DFT results

At the r²SCAN+rVV10 level, the etch step (*O)3SiF + HCl(g) → (*O)2SiClF + *OH (HCl breaking the Si-O back bond) on α-cristobalite SiO₂(101) with 4.9 NH₂ per nm² (in-plane cell area of 1.63 nm²) (remark: the surface is metastable, as it has a lower form) shows a highest occupied level of the slab (before the step, relative to vacuum) of -5.86 eV, a lowest unoccupied level of the slab (before the step, relative to vacuum) of -0.60 eV and a change in the cell's outward dipole (at the transition state, from the surface before the step) of -0.32 e Å.